First-principles data

ordered Cd0.25Mg0.75O in Pm / DFT-LDA / mh* (harmonic average over directions): 1.070 m₀
SnSSe in C2/m / rev-vdW-DF2 / mh* (harmonic average over directions): 0.708 m₀
MgZnSi2N4 in P2_1, biaxially strained by +1.5% in the (001) plane, cell otherwise fixed / DFT (PBEsol) / mh* (harmonic average over directions): 1.317 m₀ / strain energy: 6.227 meV/atom / mean in-plane stress (negative in compression): 6.378 GPa
Mg2CdGe3O6 in Cm / rSCAN (remark: doubtful) / mh* (harmonic average over directions): 1.827 m₀
In3P2As in I-4m2, under biaxial strain of -0.8% in the (100) plane / DFT (PBEsol) (remark: doubtful: the gap is so narrow that the bands may be inverted) / mh* (harmonic average over directions): 0.062 m₀
ordered ZnSe0.6Te0.4 in Imm2, uniaxial [001] strain of -1% / DFT (PBEsol) / mh* (harmonic average over directions): 0.384 m₀ / strain energy: 0.404 meV/atom / longitudinal stress in uniaxial tension (+) or compression (−): -0.446 GPa
10H-ZnS in P63mc, +1.6% biaxial strain in the (0001) plane, other dimensions held / DFT (PBE) / mh* (harmonic average over directions): 0.367 m₀ / strain energy: 4.757 meV/atom / mean in-plane stress (negative in compression): 2.515 GPa; vs experiment: unstrained ZnS (phase not stated): hole mass = 0.57 m_e (weighted average)
GeF2 (germanium(II) fluoride) in P2_12_12_1, under biaxial strain of -4.5% in the (100) plane / rev-vdW-DF2 / mh* (harmonic average over directions): 2.084 m₀ / strain energy: 4.920 meV/atom / mean in-plane stress (negative in compression): -0.953 GPa
Sb2ScAlO6 in Pmm2 / rev-vdW-DF2 (remark: doubtful) / mh* (harmonic average over directions): 0.507 m₀
pyrochlore ytterbium dititanate / MS2 (remark: doubtful) / mh* (harmonic average over directions): 1.103 m₀
Ga6NP5 in C222, under biaxial strain of -1.2% in the (001) plane / PW91 / mh* (harmonic average over directions): 0.198 m₀
HfZrSn2S8 in C2/m, uniaxial [010] strain of +1% / r2SCAN meta-GGA (remark: doubtful) / mh* (harmonic average over directions): 0.776 m₀
ordered ZrS0.5Se1.5, nanosheet / DFT-LDA / mh* (harmonic average over directions): 0.159 m₀
SnSi2O6 in C2, under biaxial strain of -2.4% in the (100) plane / DFT (PBEsol) (remark: doubtful) / mh* (harmonic average over directions): 2.708 m₀
HfSiO4 (hafnium(IV) silicate) in F-43m / r2SCAN meta-GGA (remark: doubtful) / mh* (harmonic average over directions): 1.969 m₀
Cs2PtC2 in P-3m1, under biaxial strain of -1.5% in the (10-10) plane / DFT (PBE) (remark: doubtful) / mh* (harmonic average over directions): 0.340 m₀